Computed values

r2SCAN meta-GGA predicts that tetragonal CeCoGe (P4/nmm, No. 129) has a shortest Co–Ge bond length of 2.45 Å and a shortest Ce–Co bond length of 2.92 Å.
HSE06 hybrid DFT gives monoclinic Li(H2S)(SH) (C2/m, No. 12) a calculated smallest valence-to-conduction band separation at the same k-point of 5.17 eV and a calculated band gap in the presence of spin-orbit coupling of 5.11 eV.